formula, case, theory, fluorine–chlorine separation in the transition state for the bond that breaks [Å]
monolayer WSe2, "etch step ClF3(g) → ClF2 (near the surface, with no covalent bond to it) + F (on 1 Se), where the ClF2 is held as an anion (ClF3 breaking its Cl-F bond), 1.51 nm² cell", r2SCAN+rVV10, 1.85